DFT results

| Formula | Space group | Case | Theory | Result |
|---|---|---|---|---|
| Ru | P63/mmc | Al-B pair (Al on Ru's site and interstitial B), 96-site supercell, 3.56 Å apart, sharing 2 host neighbours, B beside 6 Ru | DFT-r2SCAN | change in the relaxation volume on pairing -0.1 Å³; largest displacement of a host atom 0.13 Å; Bader charge of Al 2.00 e; shortest Al-Ru distance 2.65 Å; displacement of Al off the lattice site 0.01 Å; Bader charge of B -0.04 e |
| molybdenum | Im3̄m, no. 229 | Ti-P complex formed by replacing two Mo atoms with one Ti and one P, 108-site cell, d = 5.22 Å (sites 5.23 Å apart), no host neighbours in common | DFT-r2SCAN | change in the relaxation volume on pairing 0.0 Å³; largest displacement of a host atom 0.02 Å; Bader charge of Ti 1.21 e; shortest Ti-Mo distance 2.74 Å; displacement of Ti off the lattice site 0.01 Å; Bader charge of P -1.02 e |